Computed values

S_O in monoclinic Nb₂P₄O₁₅ (P2₁, No. 4) (site 2a at 0.16 0.21 0.32, in the growth that favours it most) was studied in r2SCAN with HSE06 band edges (remark: further charges may be stable), where its formation energy with the Fermi level at midgap equals 0.25 eV.
Within r2SCAN, tetragonal SmRh₄B₄ (P4₂/nmc, No. 137) is found to have an energy of the lowest plasmon mode of 13.01 eV and a spectral width of the indefinite-permittivity range of 0.00 eV.
Within r2SCAN with HSE06 band edges, Nb_Hf in tetragonal MgHfN₂ (I4₁/amd, No. 141) (in the growth that favours it most) (remark: further charges may be stable) is found to have a formation energy with the Fermi level at midgap of -0.33 eV.
Within r2SCAN, tetragonal PdAgAu (I4mm, No. 107) is found to have a principal EFG component Vzz at the Au site of 2.17 ×10²¹ V/m², a ηQ(Au) of 0.00, an absolute value of eQV_zz/h at the gold nucleus of 28.7 MHz and a highest-frequency Au NQR line of 14.3 MHz.
As_N in h-BN was studied in DD-RSH-CAM (remark: further charges may be stable), where its (2+/+) defect level above the top of the valence band equals 0.46 eV.
Sb_Sn in rhombohedral BaSnF₆ (R-3, No. 148) (in the growth that favours it most) was studied in r2SCAN with HSE06 band edges, where its formation energy at the VBM for charge state 0 equals 1.10 eV.
Within r2SCAN, tetragonal Ba₂AuAl₇ (P4mm, No. 99) is found to have a principal EFG component Vzz at the Au site of -6.18 ×10²¹ V/m², a ηQ(Au) of 0.00, an absolute value of eQV_zz/h at the gold nucleus of 81.8 MHz and a highest-frequency Au NQR line of 40.9 MHz.
FePt3 (I4/mmm) was studied in r2SCAN + SOC, where its orbital moment of Fe for c-axis magnetisation equals 0.091 μ_B and its Fe orbital moment for magnetization along the a axis equals 0.081 μ_B.
Within r2SCAN + SOC, 6-MnP₄ (remark: The undoped crystal's own electrons and holes change the coefficient by 10 μV/K or more up to 10¹⁸ per cm³ at 600 K and up to 10¹⁹ at 900 K, and the second set's often at heavier doping and lower temperature too. Those values hang on the gap, and on giving electrons and holes the same relaxation time. r2SCAN usually makes a gap too narrow) is found to have an undoped Seebeck coefficient at room temperature of 255 μV/K and an undoped Seebeck coefficient at 600 K of 104 μV/K.
monoclinic Co₂Ni₅Rh₅ (C2/m, No. 12) was studied in r2SCAN + SOC, where its anisotropy constant K equals 1.12 MJ/m³, its E_MCA equals 0.15 meV per magnetic atom, its magnetocrystalline anisotropy field μ₀H_A equals 2.8 T, its κ (magnetic hardness) equals 1.17 and its BH_max limit equals 202 kJ/m³.
Within r2SCAN shifted to the HSE06 gap, Ba2BiO4 (C2) is found to have a refractive index at 589 nm of 1.29.
Within r2SCAN, hexagonal Mg₃IrPd₂Sn₃ (P-62m, No. 189) is found to have an absolute value of eQV_zz/h at the iridium nucleus of 307 MHz, a highest-frequency Ir NQR line of 154 MHz and a principal EFG component Vzz at the Pd site of 0.02 ×10²¹ V/m².
Within r2SCAN + SOC, hexagonal Co₆NiRh (P-6m2, No. 187) is found to have an orbital moment of Rh for c-axis magnetisation of 0.050 μ_B and a Rh orbital moment for magnetization along the a axis of 0.045 μ_B.
N-type carriers in rhombohedral CdS (R3m, No. 160) was studied in HSE06 + SOC, where its thermoelectric power at 900 K and a carrier density of 1e+18 cm⁻³ equals -417 μV/K.
Within r2SCAN+rVV10 with HSE06 band edges, AgYTe₂ (001) grown on Sr₃BiN (100) (remark: this method missed its lab check) is found to have a valence band lineup (AgYTe₂ measured from Sr₃BiN) of -0.83 eV and a conduction band lineup (AgYTe₂ measured from Sr₃BiN) of 0.01 eV.
Within r2SCAN, tetragonal Cs₂KRhOF₅ (I4mm, No. 107) is found to have an effective mass of holes in the a–b plane of 7.0 m₀.